We ran transition-state theory on optB88-vdW//r2SCAN+rVV10 on the reaction Si-H* + Ru(tmm)(CO)3 → Si-Ru(CO)3(tmm·H)* (Ru(tmm)(CO)3 = tricarbonyl(trimethylenemethane)ruthenium) on Si(100)-(2×1), with one OH and one H on each dimer, and every OH on the same side of the row (1.18 nm² cell, gas at 10 Pa) (remark: r2SCAN+rVV10 missed its lab check on sticking probabilities; from a constrained structure, not a true saddle; the product can fall back, so it assumes a further step that takes 1 s; with estimated vibrations) and found that its log10 of the site-normalised net rate (s⁻¹) at 150 °C, parallel reactions not considered is -12.8, its log10 of the site-normalised net rate (s⁻¹) at 250 °C, parallel reactions not considered is -10.6, its log10 of the site-normalised net rate (s⁻¹) at 350 °C, parallel reactions not considered is -9.6 and its log10 of the site-normalised net rate (s⁻¹) at 450 °C, parallel reactions not considered is -10.2.
When the reaction Ru(acac)3 → C15H20O6Ru* + H* (by C-H scission; Ru(acac)3 = tris(acetylacetonato)ruthenium) on bare (001) face of TiSi2 in the C54 structure (Strukturbericht notation) (in-plane cell area 1.57 nm²) is calculated with r2SCAN+rVV10 (remark: crowded by its periodic images; other bonds change too; the slab has a lower form), the Bader charge of the reacting Ti atom at the transition state is 1.35 e, the Bader charge of the reacting C atom at the transition state is -0.30 e and the Bader charge of the reacting H atom at the transition state is -0.48 e.
When the reaction C5H13O2Si* + H2 → C5H14O2Si + H* at a full inhibitor layer of trimethoxy(propyl)silane (bound by Si(nPr)(OMe)3 + H* → SiC5H13O2* + CH4O; 2.0 per nm²) on a-WO3 surface (4.1 OH nm⁻²) representing the native oxide of tungsten (in-plane cell area 1.46 nm², pressure of the gas 10 Pa) is calculated with transition-state theory on r2SCAN+rVV10 (remark: this method missed its lab check on layers' densities and losses; one patch of a glass that a learned potential made; the saddle covers only part of the step; with estimated vibrations), the log10 of the site-normalised net rate (s⁻¹) at 150 °C, parallel reactions not considered is -26.7, the log10 of the site-normalised net rate (s⁻¹) at 250 °C, parallel reactions not considered is -21.1, the log10 of the site-normalised net rate (s⁻¹) at 350 °C, parallel reactions not considered is -17.4 and the log10 of the site-normalised net rate (s⁻¹) at 450 °C, parallel reactions not considered is -14.6.
We ran transition-state theory on HSE06-D3(BJ)//r2SCAN+rVV10 on the reaction [C4H9S]* + Ru(tmm)(CO)3 → [C4H9S]Ru(tmm)(CO)2* + CO (Ru(tmm)(CO)3 = tricarbonyl(trimethylenemethane)ruthenium) at a full inhibitor layer of butanethiol (bound by BuSH + OH* → C4H9S* + H2O; 5.7 per nm²) on native oxide of Co metal (wurtzite CoO(0001) model, 5.7 bridging OH groups per nm²) (in-plane cell area 1.40 nm², pressure of the gas 10 Pa) (remark: not checked against measurements; from a constrained structure, not a true saddle; with estimated vibrations) and found that its Arrhenius activation energy referenced to the adsorbed state at 250 °C is 6.45 eV, its decadic logarithm of the rate coefficient in s⁻¹ for reaction out of the adsorbed state at 250 °C is -49.1 and its log10 of the fraction of impinging molecules that react at 250 °C is -64.5.
When the reaction Mo(NtBu)2(NMe2)2 → Mo(NtBu)(NMe2)2* + NtBu* (Mo(NtBu)2(NMe2)2 = bis(tert-butylimido)bis(dimethylamido)molybdenum) at a full inhibitor layer of aniline (bound by aniline → C6H6N* + ½ H2; 2.7 per nm²) on clean (110) surface of tungsten (in-plane cell area 1.48 nm², pressure of the gas 10 Pa) is calculated with transition-state theory on r2SCAN+rVV10 (remark: not checked against measurements; from a constrained structure, not a true saddle; with estimated vibrations), the log₁₀ of the Arrhenius prefactor for the surface reaction starting from the adsorbed state, in s⁻¹, at 250 °C is 9.2 and the decadic logarithm of the rate coefficient in s⁻¹ for reaction out of the adsorbed state at 250 °C is -39.0.
We ran optB88-vdW//r2SCAN+rVV10 on the reaction [C6H6N]* + GaCl3 → Cl* + [C6H6N]GaCl2 at a full inhibitor layer of aniline (bound by aniline + OH* → C6H6N* + H2O; 4.2 per nm²), less one molecule per cell, on amorphous HfO2 with 6.7×10¹⁴ OH/cm² (in-plane cell area 1.19 nm²) (remark: not checked against measurements; in the adsorbed product the ligand only bridges to the surface; one patch of a glass that a learned potential made) and found that its ΔE_rxn (separated reactants → adsorbed products) is -0.99 eV.
When the reaction Ge-H* + MoO2Cl2 → Ge-MoO2Cl* + HCl on Ge(100)-(2×1), with one H on each dimer atom (1.28 nm² cell) is calculated with rev-vdW-DF2//r2SCAN+rVV10 (remark: not checked against measurements), the ΔE_rxn (separated reactants → adsorbed products) is 0.21 eV, the overall energy change of reaction from isolated reactants to isolated products is 0.40 eV and the byproduct desorption energy, E_des is 0.19 eV.
We ran transition-state theory on r2SCAN+rVV10 on the reaction Hf(OiPr)4 → Hf(OiPr)3* + OiPr* (Hf(OiPr)4 = tetraisopropoxohafnium) at a full inhibitor layer of acetic acid (bound by AcOH → C2H3O2* + ½ H2; 6.7 per nm²), less one molecule per cell, on clean (111) surface of copper (in-plane cell area 1.48 nm², pressure of the gas 10 Pa) (remark: not checked against measurements; the inhibitors move aside, over an unknown barrier; with estimated vibrations) and found that its log₁₀ of the Arrhenius prefactor for the surface reaction starting from the adsorbed state, in s⁻¹, at 250 °C is 11.9 and its decadic logarithm of the rate coefficient in s⁻¹ for reaction out of the adsorbed state at 250 °C is 3.3.
When the reaction Ru(Et-chd)* + H2 → RuH(Et-chd·H)* on amorphous Ta2O5 with 4.7 OH per nm², carrying the product of Ru(PhEt)(Et-chd) → RuC8H12* + C8H10* (and then C8H10 leaves to the gas) (1.27 nm² cell) is calculated with r2SCAN+rVV10 (remark: not checked against measurements; a barrierless path may exist; a lower path may exist; includes a rearrangement of the surface; one patch of a glass that a learned potential made; the precursor's own reaction is doubtful; the slab has a lower form), the reaction barrier from the adsorbed state is 0.74 eV.
When the reaction Mo(CO)6 → Mo(CO)5* + CO* at a full inhibitor layer of trichloro(propyl)silane (bound by Si(nPr)Cl3 → SiC3H7Cl2* + Cl*; 1.7 per nm²), less one molecule per cell, on clean (100)-oriented TiN surface (in-plane cell area 1.78 nm²) is calculated with rev-vdW-DF2//r2SCAN+rVV10 (remark: not checked against measurements; its electronic state is in doubt), the apparent activation energy relative to the separated reactants is -0.11 eV, the reaction barrier from the adsorbed state is 0.89 eV, the shift of the transition-state energy by the inhibitor, inhibited less uninhibited surface, each at its best site is 0.46 eV and the ΔE_rxn (separated reactants → adsorbed products) is -0.37 eV.
When the initial uptake of bis(cyclopentadienyl)nickel with no inhibitor on clean Ru(0001) vs. amorphous SiO2 with 4.1 OH/nm² (at 10 Pa precursor) is calculated with transition-state theory on rev-vdW-DF2//r2SCAN+rVV10 (no better than guessing on published processes) (remark: this method missed its lab check on sticking probabilities; first steps on ideal surfaces, not a film's selectivity; one patch of a glass that a learned potential made; the slab has a lower form; this approach missed its lab check on selectivity; uptake on Ru(0001) may be too high), the log10[uptake rate on Ru(0001) / uptake rate on SiO2] at 150 °C is 7.0, the log10[uptake rate on Ru(0001) / uptake rate on SiO2] at 250 °C is 6.4 and the log10[uptake rate on Ru(0001) / uptake rate on SiO2] at 350 °C is 6.0.
We ran optB88-vdW//r2SCAN+rVV10 on the reaction NiCp2 → Ni(C5H5)* + C5H5* (NiCp2 = bis(cyclopentadienyl)nickel) at a full inhibitor layer of aniline (bound by aniline → C6H6N* + ½ H2; 1.9 per nm²), less one molecule per cell, on clean (0001) surface of ruthenium (in-plane cell area 1.57 nm²) (remark: not checked against measurements; a higher saddle may lie on the way; from a constrained structure, not a true saddle) and found that its apparent activation energy relative to the separated reactants is -2.85 eV, its reaction barrier from the adsorbed state is 0.11 eV and its shift of the transition-state energy by the inhibitor, inhibited less uninhibited surface, each at its best site is 0.44 eV.
We ran transition-state theory on optB88-vdW//r2SCAN+rVV10 on the reaction [C8H18O3P]* + Mo(CO)6 → [C8H18O3P]Mo(CO)5* + CO at a full inhibitor layer of octylphosphonic acid (bound by OctPO3H2 + OH* → PC8H18O3* + H2O; 4.1 per nm²) on amorphous SiO2 with 4.1×10¹⁴ OH/cm² (in-plane cell area 1.45 nm², pressure of the gas 10 Pa) (remark: not checked against measurements; a higher saddle may lie on the way; one patch of a glass that a learned potential made; the slab has a lower form; with estimated vibrations) and found that its Arrhenius activation energy referenced to the adsorbed state at 250 °C is 3.23 eV, its decadic logarithm of the rate coefficient in s⁻¹ for reaction out of the adsorbed state at 250 °C is -19.0, its log10 of the rate constant of the reverse reaction in s⁻¹ at 250 °C is 12.2 and its log10 of the fraction of impinging molecules that react at 250 °C is -29.9.
When the reaction Ru(dmbd)(CO)2* + H2 → RuH(CO)2(dmbd·H)* on amorphous MoO3 with 4.1 OH per nm² (a model of molybdenum's native oxide), carrying the product of Ru(dmbd)(CO)3 → Ru(dmbd)(CO)2* + CO (1.46 nm² cell, gas at 10 Pa) is calculated with transition-state theory on r2SCAN+rVV10 (remark: not checked against measurements; from a constrained structure, not a true saddle; its electronic state is in doubt; one patch of a glass that a learned potential made; the precursor's own reaction is doubtful; with estimated vibrations), the log₁₀ of the Arrhenius prefactor for the surface reaction starting from the adsorbed state, in s⁻¹, at 250 °C is 14.0 and the decadic logarithm of the rate coefficient in s⁻¹ for reaction out of the adsorbed state at 250 °C is 6.4.
When the reaction [C7H5O2]* + MoCl5 → Cl* + [C7H5O2]MoCl4* at a full inhibitor layer of benzoic acid (bound by PhCOOH + OH* → C7H5O2* + H2O; 4.5 per nm²), less one molecule per cell, on amorphous Al2O3 with 7.2×10¹⁴ OH/cm² (in-plane cell area 1.11 nm²) is calculated with optB88-vdW//r2SCAN+rVV10 (remark: not checked against measurements; from a constrained structure, not a true saddle; one patch of a glass that a learned potential made; the slab has a lower form), the apparent activation energy relative to the separated reactants is 1.12 eV and the reaction barrier from the adsorbed state is 2.09 eV.
We ran transition-state theory on rev-vdW-DF2//r2SCAN+rVV10 on the reaction Hf(MeCp)2Me2 → Hf(MeCp)Me2* + MeCp* (Hf(MeCp)2Me2 = dimethylbis(methylcyclopentadienyl)hafnium) on clean (0001) surface of cobalt (in-plane cell area 1.47 nm², pressure of the gas 10 Pa) (remark: this method missed its lab check on sticking probabilities; from a constrained structure, not a true saddle; with estimated vibrations) and found that its decadic logarithm of the rate coefficient in s⁻¹ for reaction out of the adsorbed state at 250 °C is 2.8.
We ran transition-state theory on rev-vdW-DF2//r2SCAN+rVV10 on the reaction Hf(OiPr)4 → C12H27HfO4* + H* (by C-H scission; Hf(OiPr)4 = tetraisopropoxohafnium) on clean (111) surface of platinum (in-plane cell area 1.67 nm², pressure of the gas 10 Pa) (remark: this method missed its lab check on sticking probabilities; its electronic state is in doubt) and found that its log10 of the site-normalised net rate (s⁻¹) at 150 °C, parallel reactions not considered is 4.1, its log10 of the site-normalised net rate (s⁻¹) at 250 °C, parallel reactions not considered is 4.1, its log10 of the site-normalised net rate (s⁻¹) at 350 °C, parallel reactions not considered is 4.0 and its log10 of the site-normalised net rate (s⁻¹) at 450 °C, parallel reactions not considered is 4.0.
When the initial uptake of bis(cyclopentadienyl)ruthenium with no inhibitor on Si(100)-(2×1) with one H and one OH per dimer, OH on the same side of the row throughout, versus amorphous SiO2 carrying 4.1 OH per square nanometre (at 10 Pa precursor) is calculated with transition-state theory on r2SCAN+rVV10 (no better than guessing on published processes) (remark: this method missed its lab check on sticking probabilities; first steps on ideal surfaces, not a film's selectivity; one patch of a glass that a learned potential made; the slab has a lower form; this approach missed its lab check on selectivity; uptake on hydroxylated Si may be too high), the log10(r(hydroxylated Si)/r(SiO2)) at 150 °C is -2.9, the log10(r(hydroxylated Si)/r(SiO2)) at 250 °C is -2.5 and the log10(r(hydroxylated Si)/r(SiO2)) at 350 °C is -2.7.
We ran transition-state theory on optB88-vdW//r2SCAN+rVV10 on the reaction Ru(EtCp)2 → Ru(EtCp)* + EtCp* (Ru(EtCp)2 = bis(ethylcyclopentadienyl)ruthenium) on OH-terminated wurtzite ZnO(0001) with a bridging hydroxyl density of 5.6 nm⁻² (in-plane cell area 1.08 nm², pressure of the gas 10 Pa) (remark: r2SCAN+rVV10 missed its lab check on sticking probabilities; crowded by its periodic images; the polar slab has an unscreened field; the saddle covers only part of the step) and found that its Arrhenius activation energy referenced to the adsorbed state at 250 °C is 1.49 eV, its decadic logarithm of the rate coefficient in s⁻¹ for reaction out of the adsorbed state at 250 °C is -1.3, its log10 of the rate constant of the reverse reaction in s⁻¹ at 250 °C is 1.6 and its log10 of the one-way (forward) rate per site in s⁻¹ at 250 °C, with no reverse reaction is -4.2.
When the reaction Mo(CO)6 → Mo(CO)5* + CO* at a full inhibitor layer of N,N-dimethylaniline (bound by PhNMe2 → C8H10N* + ½ H2; 2.0 per nm²) on clean (110) surface of molybdenum (in-plane cell area 1.54 nm², pressure of the gas 10 Pa) is calculated with transition-state theory on optB88-vdW//r2SCAN+rVV10 (remark: not checked against measurements; from a constrained structure, not a true saddle; other bonds change too; with estimated vibrations), the log10 of the site-normalised net rate (s⁻¹) at 150 °C, parallel reactions not considered is -2.3, the log10 of the site-normalised net rate (s⁻¹) at 250 °C, parallel reactions not considered is -2.6 and the log10 of the site-normalised net rate (s⁻¹) at 350 °C, parallel reactions not considered is -2.7.
We ran transition-state theory on optB88-vdW//r2SCAN+rVV10 (no better than guessing on published processes) on the initial uptake of (1,3-cyclohexadiene)(p-cymene)ruthenium with no inhibitor on clean Co(0001) vs. amorphous SiO2 with 4.1 OH/nm² (at 10 Pa precursor) (remark: r2SCAN+rVV10 missed its lab check on sticking probabilities; first steps on ideal surfaces, not a film's selectivity; one patch of a glass that a learned potential made; the limits are for a further step that takes 1 s or no time; the slab has a lower form; this approach missed its lab check on selectivity; uptake on SiO2 may be too low) and found that its lower bound on the base-10 logarithm of the uptake rate on Co(0001) relative to SiO2 at 150 °C is -0.7, its lower bound on the base-10 logarithm of the uptake rate on Co(0001) relative to SiO2 at 250 °C is -1.5, its lower bound on the base-10 logarithm of the uptake rate on Co(0001) relative to SiO2 at 350 °C is -1.6, its upper bound on log10 of the uptake-rate ratio, Co(0001) to SiO2, at 150 °C is 3.4, its upper bound on log10 of the uptake-rate ratio, Co(0001) to SiO2, at 250 °C is 5.7 and its upper bound on log10 of the uptake-rate ratio, Co(0001) to SiO2, at 350 °C is 6.7.
When the reaction MoOF4 → MoF4* + O* on uncovered cubic TaN(100) in a distorted form (in-plane cell area 1.54 nm², pressure of the gas 10 Pa) is calculated with transition-state theory on optB88-vdW//r2SCAN+rVV10 (remark: r2SCAN+rVV10 missed its lab check on sticking probabilities; a lower path may exist; a structure isn't fully relaxed; its electronic state is in doubt; other bonds change too; the ideal slab's distortion is peculiar to this cell), the log10 of the rate constant of the reverse reaction in s⁻¹ at 250 °C is -4.6.
When the reaction O-H* + Ru(dmbd)(CO)3 → O-Ru(CO)3(dmbd·H)* (Ru(dmbd)(CO)3 = tricarbonyl(2,3-dimethylbutadiene)ruthenium) on OH-terminated 4H-SiC(0001) (one OH per surface Si atom) (in-plane cell area 0.98 nm², pressure of the gas 10 Pa) is calculated with transition-state theory on rev-vdW-DF2//r2SCAN+rVV10 (remark: this method missed its lab check on sticking probabilities; on the hexagonally stacked one of this polytype's two terraces; the product can fall back, so it assumes a further step that takes 1 s; with estimated vibrations), the log10 of the site-normalised net rate (s⁻¹) at 150 °C, parallel reactions not considered is -28.6, the log10 of the site-normalised net rate (s⁻¹) at 250 °C, parallel reactions not considered is -26.3, the log10 of the site-normalised net rate (s⁻¹) at 350 °C, parallel reactions not considered is -24.6 and the log10 of the site-normalised net rate (s⁻¹) at 450 °C, parallel reactions not considered is -23.4.
We ran HSE06-D3(BJ)//r2SCAN+rVV10 on the reaction Si-H* + MoOCl4 → Si-Cl* + MoHOCl3 on H-terminated Si0.5Ge0.5(100)-(2×1) (one H per dimer atom) (in-plane cell area 1.22 nm²) (remark: not checked against measurements; one random arrangement of the alloy) and found that its ΔE_rxn (separated reactants → adsorbed products) is -0.87 eV, its overall energy change of reaction from isolated reactants to isolated products is -0.43 eV and its byproduct desorption energy, E_des is 0.44 eV.